Calculated properties

| crystal | case | functional | remark | Bader charge of Ge (ground state) [e] | Bader charge of Ge (with the core hole, counting its charge) [e] |
|---|---|---|---|---|---|
| Ge(100)-(2×1), with one OH and one H on each dimer, and every OH on the same side of the row | surface Ge atom (bonded to 3 Ge, and to Si of the adsorbate; 1.6 Å below the adsorbate-free surface's top heavy atom) beside reacted Si2H6 (split into H3OSi (with OH from the slab, on Ge) and H4Si (with no bond to the surface)), coverage 0.78 per nm² | r2SCAN on r2SCAN+rVV10 geometries | other products may be lower | -0.17 | -0.63 |